| compound | symmetry | case | method | remark | result |
|---|---|---|---|---|---|
| Ce2N2Cl5 | Cmmm | - | HSE06 hybrid DFT | - | density of electronic states g(E) within roughly 0.2 eV on either side of the Fermi level 0.743 states/eV per atom |
| Ir₂NiSn intermetallic | P4/mmm | - | DFT (PBEsol) | - | density of electronic states g(E) within roughly 0.2 eV on either side of the Fermi level 0.870 states/eV per atom; Fermi-surface average of vF 3.221 10⁵ m/s; Hill shear modulus 108.2 GPa; E_VRH 284.4 GPa; stiffness matrix element C11 382.3 GPa; stiffness matrix element C12 171.7 GPa |
| MnCu₂Ga intermetallic | Fm3̄m | relaxed from Fm-3m | DFT (PBEsol) | - | density of electronic states g(E) within roughly 0.2 eV on either side of the Fermi level 0.328 states/eV per atom; Fermi-surface average of vF 7.452 10⁵ m/s; spin polarization near EF 0.68 %; Hill shear modulus 34.97 GPa; E_VRH 96.80 GPa; stiffness matrix element C11 143.0 GPa |
| ZrIr6Al | P4/mmm | - | DFT (PBEsol) | - | density of electronic states g(E) within roughly 0.2 eV on either side of the Fermi level 0.854 states/eV per atom |
| strontium titanium antimonide (SrTiSb₂) | R3̄m | - | MVS | - | density of electronic states g(E) within roughly 0.2 eV on either side of the Fermi level 0.302 states/eV per atom; Fermi-surface average of vF 4.073 10⁵ m/s |
| Ca₂Rh₃Zn intermetallic | R3̄m | - | PBEsol+SOC | - | density of electronic states g(E) within roughly 0.2 eV on either side of the Fermi level 0.834 states/eV per atom |
| MnTeS₂ | R3̄m | under biaxial strain of +2% in the (0001) plane | DFT (PBEsol) | - | density of electronic states g(E) within roughly 0.2 eV on either side of the Fermi level 0.778 states/eV per atom; Fermi-surface average of vF 3.537 10⁵ m/s; spin polarization near EF -40.69 %; highest spin moment of any atom 2.131 Bohr magnetons; E_MCA (positive: easy axis, negative: easy plane) -0.128 meV atom⁻¹; MAE per unit volume (positive for easy-axis anisotropy) -1.046 MJ/m³ |
| Y₄Sb₃S | Pmm2 | under biaxial strain of +0.5% in the (100) plane | DFT (PBEsol) | - | density of electronic states g(E) within roughly 0.2 eV on either side of the Fermi level 0.363 states/eV per atom; strain energy 0.501 meV atom⁻¹; average in-plane stress (tensile positive) 0.617 GPa |
| Nb7Sn | I4/mmm | +2.4% biaxial strain in the (110) plane | DFT-LDA | - | density of electronic states g(E) within roughly 0.2 eV on either side of the Fermi level 1.234 states/eV per atom |
| CsMg2Cu2As3 | Pmmm | - | HSE06 hybrid DFT | - | density of electronic states g(E) within roughly 0.2 eV on either side of the Fermi level 0.314 states/eV per atom |
| Lu₅FeAg₄ intermetallic | P4/mmm | - | HSE06 hybrid DFT | - | density of electronic states g(E) within roughly 0.2 eV on either side of the Fermi level 0.459 states/eV per atom; spin polarization near EF 6.68 %; highest spin moment of any atom 3.384 Bohr magnetons |
| SrAuBi intermetallic | R3m | - | r²SCAN+SOC | - | density of electronic states g(E) within roughly 0.2 eV on either side of the Fermi level 0.147 states/eV per atom |
| scandium nickel aluminum oxide (Sc₂NiAlO₆) | R3 | - | DFT (PBEsol) | - | density of electronic states g(E) within roughly 0.2 eV on either side of the Fermi level 0.416 states/eV per atom; spin polarization near EF 100 %; highest spin moment of any atom 0.736 Bohr magnetons |
| Ge₃Sn₄C₃ | R3m | at p = 5 GPa | BEEF-vdW | - | density of electronic states g(E) within roughly 0.2 eV on either side of the Fermi level 0.288 states/eV per atom |
| Zr₂Al₂TeSe | P4mm | - | OFR2 | - | density of electronic states g(E) within roughly 0.2 eV on either side of the Fermi level 0.688 states/eV per atom |
| Ca₃Mg intermetallic | Cmcm | +0.75% [001] uniaxial strain | DFT (PBEsol) | - | density of electronic states g(E) within roughly 0.2 eV on either side of the Fermi level 1.295 states/eV per atom |
| C15 Co₂Nb | Fd3̄m | -2.4% [111] uniaxial strain | HSE06 hybrid DFT | - | density of electronic states g(E) within roughly 0.2 eV on either side of the Fermi level 0.782 states/eV per atom |
| yttrium scandium germanide (YScGe) | I4/mmm | fixed YNbGe cell | DFT (PBEsol) | - | density of electronic states g(E) within roughly 0.2 eV on either side of the Fermi level 1.362 states/eV per atom |
| Co₃NiAl₂ intermetallic | Cm | under biaxial strain of -0.8% in the (100) plane | r2SCAN meta-GGA | - | density of electronic states g(E) within roughly 0.2 eV on either side of the Fermi level 0.632 states/eV per atom; spin polarization near EF -43.07 %; highest spin moment of any atom 1.637 Bohr magnetons; strain energy 0.409 meV atom⁻¹; average in-plane stress (tensile positive) -0.708 GPa |
| ordered Mg₀.₅Zn₀.₅Pt₃ | Fm3̄m | under biaxial strain of -2.4% in the (111) plane | HISS | - | density of electronic states g(E) within roughly 0.2 eV on either side of the Fermi level 0.595 states/eV per atom; strain energy 25.70 meV atom⁻¹; average in-plane stress (tensile positive) -12.36 GPa |
| TiMo₇ intermetallic | P4/mmm | - | DFT (PBEsol) | - | density of electronic states g(E) within roughly 0.2 eV on either side of the Fermi level 0.508 states/eV per atom |
| MgY₃Ga₂ intermetallic | P4/mmm | - | DFT (PBEsol) | - | density of electronic states g(E) within roughly 0.2 eV on either side of the Fermi level 0.639 states/eV per atom; Hill shear modulus 33.57 GPa; E_VRH 84.99 GPa; stiffness matrix element C11 87.39 GPa; stiffness matrix element C12 46.41 GPa; stiffness matrix element C13 50.27 GPa |
| C54 titanium disilicide | - | [100]–[001] shear strain: +0.75% | DFT (PBEsol) | - | density of electronic states g(E) within roughly 0.2 eV on either side of the Fermi level 0.366 states/eV per atom; strain energy 0.293 meV atom⁻¹; shear stress 0.884 GPa |
| CuBrI | Cmc2₁ | at p = 4 GPa | rev-vdW-DF2 | - | density of electronic states g(E) within roughly 0.2 eV on either side of the Fermi level 1.346 states/eV per atom |
| Ag5Mg3 | C2/m | - | HSE06 hybrid DFT | - | density of electronic states g(E) within roughly 0.2 eV on either side of the Fermi level 0.250 states/eV per atom |
| GdAgGe | P63/mmc | on the lattice of GdCuGe | DFT (PBEsol) | - | density of electronic states g(E) within roughly 0.2 eV on either side of the Fermi level 0.314 states/eV per atom; spin polarization near EF 61.16 %; highest spin moment of any atom 6.808 Bohr magnetons |
| Ag₇Au₂ intermetallic | I4/mmm | - | BEEF-vdW | doubtful | density of electronic states g(E) within roughly 0.2 eV on either side of the Fermi level 0.233 states/eV per atom |
| tin zinc selenide (SnZn₄Se₅) | I4/mmm | - | HSE06 hybrid DFT | - | density of electronic states g(E) within roughly 0.2 eV on either side of the Fermi level 0.135 states/eV per atom |
| Nb₂Ta₂CN₃ | Cm | -3% [100] uniaxial strain | LDA (VWN) | - | density of electronic states g(E) within roughly 0.2 eV on either side of the Fermi level 0.321 states/eV per atom |
| FeNi₄In₅ intermetallic | P4/mmm | - | DFT (PBEsol) | - | density of electronic states g(E) within roughly 0.2 eV on either side of the Fermi level 0.666 states/eV per atom; highest spin moment of any atom 2.180 Bohr magnetons |
| iridium silicide (Ir₂Si) | Fm3̄m | - | vdW-DF-cx | - | density of electronic states g(E) within roughly 0.2 eV on either side of the Fermi level 0.843 states/eV per atom; Fermi-surface average of vF 6.413 10⁵ m/s; Hill shear modulus 63.15 GPa; E_VRH 176.1 GPa; ν (Hill average) 0.395; longitudinal wave velocity of the polycrystalline aggregate 4.852 km/s |
| Co₂Sn₃ intermetallic | P6₃/mmc | - | WC | - | density of electronic states g(E) within roughly 0.2 eV on either side of the Fermi level 0.779 states/eV per atom |